Computed values

Formula & System & Functional & Remark & Result \\
\hline
O2 as a molecular interstitial in a low-density model of amorphous InGaZnO4 at 5.53 g/cm³ & site by a void, relaxed structure for q = 0: triplet O2, zero metal coordination on each O & DD-PBE0 & a learned potential made the glass; not checked against measurements, and a related check on crystals missed; one site in one model; includes a lasting rearrangement of the glass & U_eff -0.14 eV \\
Si vacancy near the interface of SiO2 on 4H-SiC(11-20) & 4H-SiC side of interface 2, depth 5.3 Å, site with 4 C neighbors & HISS & one site in one model; the same calculation in HSE06 missed its lab check & U_eff (q = -2) 0.46 eV; U_eff (q = -3) 0.53 eV \\
SiO2 on Si(001) under 1.5% biaxial tension & Si dangling bond (backed by three Si, a model of the Pb1 centre) near the interface, at a depth of 1.1 Å in the Si from interface 1 & HISS & one site in one model; the same calculation in HSE06 failed its lab check & U_eff (q = 0) 1.23 eV \\
O interstitial in an amorphous Ga-Zn mixed oxide (Ga:Zn = 1:2 by moles of metal) & at a site where it rests at charge 0 as a peroxide ion, with O bonded to Zn at 1.97 Å, Ga at 2.21 Å, Zn at 2.24 Å, and O bonded to Zn at 1.93 Å, Zn at 2.00 Å & DD-PBE0 & a learned potential made the glass; not checked against measurements, and a related check on crystals missed; a single hole may be bound too weakly; one site in one model; includes a lasting rearrangement of the glass & U_eff -0.80 eV \\
near-interface O vacancy in Si2N2O/Si(001) & within a-Si2N2O, 2.3 Å beyond interface 2, first shell of 2 Si & r²SCAN & one site in one model; includes a wider rearrangement of the stack; the same calculation in HSE06 missed its lab check & U_eff (q = +1) -0.99 eV \\